Within PBEsol on rescaled r2SCAN geometries, a free-standing wire, 0.61 nm across and running along [001], of Al<sub>3</sub>Ti (space group I4/mmm) (D022 structure, 16 atoms per repeat, as Al12Ti4) (remark: not checked against measurements; partly reconstructed from the ideal cut) is found to have an excess energy over the bulk crystal (0 K) of 1.274 eV/atom and an excess energy per nominal surface area (0 K) of 2.00 J/m². the reaction CCHCH(O)CHC* → CCHCHO* + CHC* on Ir(111) was studied in rev-vdW-DF2 (remark: this method missed its lab check), where its activation barrier from the adsorbed reactant equals 0.87 eV. WF6 adsorbed on dried amorphous SiO2, with strained, exposed Si and 1.4 free OH per nm² (coverage 0.69 per nm², reacted: split into WF5 (on O) and F (on Si), 1 W-F bond opened) was studied in rev-vdW-DF2//r2SCAN+rVV10 (remark: the same calculation in r2SCAN+rVV10 missed its lab check; one small patch, and a learned potential made the glass; the surface is metastable, as it has a lower form; other products may be lower), where its reactive adsorption energy from the gas (negative if exothermic) equals -3.15 eV. the reaction ZrH<sub>2</sub>F(g) → ZrH<sub>2</sub>(g) + F(g) was studied in r2SCAN-D4//ωB97X-D3(BJ) (remark: not checked against measurements), where its bond dissociation energy at 0 K equals 6.86 eV. A Ga-site vacancy (V<sub>Ga</sub>) in GaN (total magnetic moment 2 μB for q = -1 and 1 μB for q = -2) was studied in DD-r2SCAN (remark: from an extrapolated curve; such barriers missed their lab check, and real ones can be far lower), where its classical capture barrier from the configuration-coordinate curves (electron capture at charge -1) equals 0.35 eV and its classical capture barrier from the configuration-coordinate curves (hole capture at charge -2) equals 1.37 eV. hydrogen at the coincidence-lattice interface between the (111) face of Cu and the (0001) face of Ti (A = 0.66 nm² per solute, coincidence lattice of 4:3 surface meshes, azimuthal rotation 30°, Ti strained by -0.6% and -0.6%) was studied in DFT (PBEsol) (remark: not checked against measurements; an idealized interface, with no sites tried inside the Ti), where its segregation energy from an interstitial site in bulk Cu (negative if bound) (most stable site) equals -0.80 eV. Within HSE06 hybrid DFT, V_O with added S near the a-SiO<sub>2</sub>/a-InGaZnO<sub>4</sub> interface (model 2) (2.3 Å into the a-InGaZnO<sub>4</sub> from interface 1) (remark: one site in one model; the defect moves or rebonds away from this site; an unsure charge correction; a lower structure may be missing; includes a wider rearrangement of the stack; not checked against measurements) is found to have a binding energy (positive if bound) relative to a free S atom (charge +2 before and after) of 0.87 eV, a binding energy (positive if bound) relative to a free S atom (Fermi level at the VBM of amorphous InGaZnO4) of 0.87 eV and a binding energy (positive if bound) relative to a free S atom (Fermi level at mid-gap of amorphous InGaZnO4) of 0.87 eV. Within PBE0-D3(BJ)//ωB97X-D3(BJ), the gas-phase dissociative electron attachment e⁻ + MgCl(OMe) → Mg(OMe) + Cl⁻ (remark: not checked against measurements) is found to have a thermochemical threshold energy at 0 K of 1.13 eV. NH3 adsorbed on hydroxylated α-Al2O3(1-102), with 4.1 terminal OH and 4.1 bridging OH per nm² (coverage 0.82 per nm², intact) was studied in r2SCAN+rVV10, where its deformation energy of the surface equals 0.52 eV, its deformation energy of the adsorbate equals 0.03 eV, its interaction energy of the deformed adsorbate and surface equals -2.54 eV, its nonlocal dispersion term of the adsorption energy equals -0.17 eV, its zero-point energy change on adsorption equals 0.16 eV and its highest harmonic wavenumber of the adsorbate equals 3533 cm-1. Ru(10-15) with adsorbed cyclo-CH<sub>2</sub>CH<sub>2</sub>CH<sub>2</sub>CH<sub>2</sub>CH<sub>2</sub>CH<sub>2</sub> was studied in detailed balance with unit sticking on rev-vdW-DF2 (remark: this method missed its lab check on binding energies), where its log10 of the desorption rate constant in s⁻¹ (200 °C) equals 6.9, its log10 of the desorption rate constant in s⁻¹ (300 °C) equals 8.4 and its log10 of the desorption rate constant in s⁻¹ (400 °C) equals 9.4. the gas-phase dissociative ionization e⁻ + RhMe(CO)3 → RhMe(CO)2⁺ + CO + 2 e⁻ was studied in B2GP-PLYP-D3(BJ)//ωB97X-D3(BJ) (remark: not checked against measurements), where its thermochemical threshold energy at 0 K equals 9.62 eV. Within DFT (PBEsol), H on O's site in a stack of monoclinic HfO2(010) between Mo(110) electrodes (1.8 Å from the electrode's outer plane at interface 1, at a site bonded to 2 Hf + 2 Mo, 9.4×10¹³ per cm²) (remark: one site in one model; the defect moves or rebonds away from this site; only its sign was checked against measurements) is found to have a shift of the electron barrier (positive if the effective work function rises) of 0.01 eV. Within rev-vdW-DF2 with HSE06 band edges, Ga at the Ge position (Ga<sub>Ge</sub>) in α-GeTe (Δμ<sub>i</sub> = 0 for all elements, relative to the elemental phases) (remark: not checked against measurements) is found to have a formation energy with Fermi level in mid gap of -0.31 eV and a most stable charge with Fermi level in mid gap of -1 e. An O atom (of a hydroxyl; neighbours Ga at 2.02 Å (which has 5 O), Zn at 2.07 Å (5 O), In at 2.23 Å (5 O); H at 0.974 Å; 0.97 Å from the defect) at interstitial H (charge +1; as a hydroxyl; nearest metals Zn at 2.6 Å, Ga at 2.7 Å, In at 2.7 Å, Zn at 2.7 Å and Zn at 2.8 Å) in InGaZnO<sub>4</sub> quenched into the amorphous state at 270 K ps⁻¹ was studied in r2SCAN meta-GGA (remark: not checked against measurements; a learned potential made the glass; without the cell's charged background, about 0.2 eV higher per unit of positive charge; with the core hole its sign may differ), where its initial-state O 1s binding-energy shift (relative to its element's mean in the defect-free film) equals 0.94 eV and its initial-state O 1s binding-energy shift (relative to the same atom without the defect) equals 1.21 eV. Within r2SCAN-D4//ωB97X-D3(BJ), gaseous Mo(CO)2(NO)⁻ (singlet, anion of: dicarbonyl(nitrosyl)molybdenum) is found to have an electronic energy of the triplet relative to the singlet of 0.13 eV. Within a collision-limit estimate on ωB97M-V//PBE0-D3(BJ), the gas-phase reaction LaCp3(NMe3) → LaCp3 + NMe3 (remark: not checked against measurements) is found to have a log10 of an upper bound on the high-pressure rate constant in s⁻¹ (200 °C) of 9.8, a log10 of an upper bound on the high-pressure rate constant in s⁻¹ (300 °C) of 11.3 and a log10 of an upper bound on the high-pressure rate constant in s⁻¹ (400 °C) of 12.4.